First-principles data

With r²SCAN+SOC, we obtain for Cd5Sn3Se8 in R-3m a density of states within about 0.4 eV of the Fermi energy of 0.136 states/eV per atom.